DFT results

TaN (tantalum nitride) in #187, Cl bound to the Ta vacancy, Cl adjacent to 6 N and 7 Ta, including the cost of creating the Ta vacancy, relative to gas-phase Cl2 and pure tantalum by PBEsol on rescaled r²SCAN geometries (remark: not checked against measurements) => energy of solution ΔE_sol (ZPE not included) 6.61 eV, energy of dissolution (r2SCAN ZPVE included) 6.65 eV
IrO2 (iridium oxide) in #136, Mn_O center by RPBE on r²SCAN geometries (remark: not checked against measurements) => Mn impurity formation energy, referenced to bulk Mn and O2 3.53 eV
TiSi (titanium monosilicide) in #62, Nb_Ti center, chemical potentials bounded by the elemental phases or spontaneous vacancy formation, competing compounds not considered by optB86b-vdW on r²SCAN geometries (remark: not checked against measurements) => Nb impurity formation energy in the Ti-rich limit, referenced to bulk Nb 0.32 eV, Nb impurity formation energy in the Si-rich limit, referenced to bulk Nb -1.22 eV
Nb in Im-3m, F trapped at a vacancy, F next to 5 Nb, including the vacancy's formation, F taken from HF with release of H2 by PBEsol on rescaled r²SCAN geometries (remark: not checked against measurements) => energy of solution ΔE_sol (ZPE not included) 2.15 eV, energy of dissolution (r2SCAN ZPVE included) 2.08 eV
Ta2N (ditantalum nitride) in #162, Ge_N center, lowest-energy inequivalent site, rich limits bounded by the elemental phases or spontaneous vacancy formation, competing compounds not considered by optB86b-vdW on r²SCAN geometries (remark: not checked against measurements) => Ge impurity formation energy in the Ta-rich limit, referenced to bulk Ge 3.09 eV, Ge impurity formation energy in the N-rich limit, referenced to bulk Ge 6.19 eV
Pd2Si (palladium silicide) in #189, Zn_Si center, lowest-energy inequivalent site by PBEsol on r²SCAN geometries (remark: not checked against measurements) => solution energy of Zn relative to bulk Zn and bulk Si 0.83 eV
In interstitial in a-Y2O3, q = +1, E_F = E_g/2 above the VBM, average of the lowest-energy sites of all cells by DD-PBE0 on r²SCAN geometries (remark: not checked against measurements; a learned potential made the glass; the glass settled further in some cells) => dissolution energy with respect to a free In atom -1.98 eV
TiTaN2 in #141, F bound to the Ta vacancy, F next to 6 N and 2 Ta and 1 Ti, one Ti atom moved from its own site to a site of Ta, including the vacancy's formation, F taken from HF with release of H2, removed Ta referred to the pure element by r2SCAN (remark: not checked against measurements; the real crystal is probably full of vacancies, unlike this ideal one) => energy of solution ΔE_sol (ZPE not included) 1.63 eV, heat of solution with zero-point correction 1.59 eV
SnO2 with an amorphous structure, one Ne atom, site of lowest insertion energy in one supercell, nearest atom of the unperturbed glass 1.49 Å from its center, tightest contact Ne–O 2.38 Å by PBE0-D3(BJ) on r²SCAN+rVV10 geometries (remark: not checked against measurements; a learned potential made the glass; bonds of the glass change) => E(host + dissolved gas) − E(host) − E(free gas) 0.60 eV
TiSi2 in Cmcm, He trapped at a vacancy of Si, the lowest of the inequivalent Si sites, He next to 6 Ti and 6 Si, including the vacancy's formation, He taken from He gas, removed Si referred to the pure element by RPBE on rescaled r²SCAN geometries (remark: not checked against measurements) => energy of solution ΔE_sol (ZPE not included) 2.47 eV, energy of dissolution (r2SCAN ZPVE included) 2.55 eV
RhSi in Pnma, Mg on Si's site, rich limits set by the pure elements or spontaneous vacancies, ignoring other compounds by optB86b-vdW on r²SCAN geometries (remark: not checked against measurements) => Mg impurity formation energy in the Rh-rich limit, referenced to bulk Mg -0.22 eV, Mg impurity formation energy in the Si-rich limit, referenced to bulk Mg 1.35 eV
interstitial Y in a-SiCN:H with 21 at.% H, charge state q = 0, lowest-energy site per supercell, averaged over supercells by r2SCAN (remark: not checked against measurements; the glass is a bond-switching model; the guest binds to a flaw of the glass in some cells; the glass settled further in some cells) => E_sol vs. bulk Y -1.67 eV, dissolution energy with respect to a free Y atom -5.78 eV
Hf in P63/mmc, interstitial Pd by optB86b-vdW on r²SCAN geometries (remark: not checked against measurements) => E_sol(Pd) vs. bulk Pd 1.78 eV
MgSiO3 with an amorphous structure, one N2 molecule, site of lowest insertion energy in one supercell, nearest atom of the unperturbed glass 2.36 Å from its center, tightest contact N–Mg 2.30 Å by r²SCAN+rVV10 (remark: not checked against measurements; a learned potential made the glass) => E(host + dissolved gas) − E(host) − E(free gas) 0.40 eV, ZPE correction to the solution energy 0.06 eV
ZrB2 (zirconium diboride) in #191, Be_B center by optB86b-vdW on r²SCAN geometries (remark: not checked against measurements; may not be converged with the cell's size) => solution energy of Be relative to bulk Be and bulk B 0.89 eV
Ti2AlN in #194, O bound to the Ti vacancy, O coordination: 3 Al + 1 Ti, vacancy E_f included, O ref.: H2O with H2 evolved, Ti ref.: pure element by r2SCAN (remark: not checked against measurements) => energy of solution ΔE_sol (ZPE not included) 2.16 eV, heat of solution with zero-point correction 1.95 eV
Ta3N5 with an amorphous structure, one triplet O2 molecule, site of lowest insertion energy in one supercell, nearest atom of the unperturbed glass 2.7 Å from its center, tightest contact O–N 2.73 Å by PBE0-D3(BJ) on r²SCAN+rVV10 geometries (remark: not checked against measurements; a learned potential made the glass; the search can miss sites where the gas takes an electron or reacts; for the intact gas, which may also react with the glass) => E(host + dissolved gas) − E(host) − E(free gas) -0.05 eV
TiB2 (titanium diboride) in #191, Be_Ti center, chemical potentials bounded by the elemental phases or spontaneous vacancy formation, competing compounds not considered by optB86b-vdW on r²SCAN geometries (remark: not checked against measurements; may not be converged with the cell's size) => Be impurity formation energy in the Ti-rich limit, referenced to bulk Be 4.28 eV, Be impurity formation energy in the B-rich limit, referenced to bulk Be 0.99 eV
Ru2Al3 in #139, Co_Al center, lowest-energy inequivalent site, rich limits bounded by the elemental phases or spontaneous vacancy formation, competing compounds not considered by optB86b-vdW on r²SCAN geometries (remark: not checked against measurements) => Co impurity formation energy in the Ru-rich limit, referenced to bulk Co 0.78 eV, Co impurity formation energy in the Al-rich limit, referenced to bulk Co 1.90 eV
amorphous Al2SiO5, one Kr atom, at one cell's lowest site, centred 2.55 Å from the nearest atom of the undisturbed glass, closest contact Kr to O 2.76 Å by r²SCAN on r²SCAN+rVV10 geometries (remark: not checked against measurements; a learned potential made the glass; bonds of the glass change; counted from a lower form of the glass) => E(host + dissolved gas) − E(host) − E(free gas) 1.57 eV
NiSi in Pnma, K on Si's site, rich limits set by the pure elements or spontaneous vacancies, ignoring other compounds by r2SCAN (remark: not checked against measurements) => K impurity formation energy in the Ni-rich limit, referenced to bulk K 3.68 eV, K impurity formation energy in the Si-rich limit, referenced to bulk K 4.63 eV
Mo2C in Pbcn, Sn on C's site, rich limits set by the pure elements or spontaneous vacancies, ignoring other compounds by RPBE on r²SCAN geometries (remark: not checked against measurements) => Sn impurity formation energy in the Mo-rich limit, referenced to bulk Sn 6.86 eV, Sn impurity formation energy in the C-rich limit, referenced to bulk Sn 7.41 eV
IrSi (iridium monosilicide) in #62, Ni_Si center, chemical potentials bounded by the elemental phases or spontaneous vacancy formation, competing compounds not considered by r2SCAN (remark: not checked against measurements) => Ni impurity formation energy in the Ir-rich limit, referenced to bulk Ni 1.26 eV, Ni impurity formation energy in the Si-rich limit, referenced to bulk Ni 2.72 eV
RuSi (ruthenium monosilicide) in #221, K_Si center, chemical potentials bounded by the elemental phases or spontaneous vacancy formation, competing compounds not considered by PBEsol on r²SCAN geometries (remark: not checked against measurements; may not be converged with the cell's size) => K impurity formation energy in the Ru-rich limit, referenced to bulk K 3.99 eV, K impurity formation energy in the Si-rich limit, referenced to bulk K 4.91 eV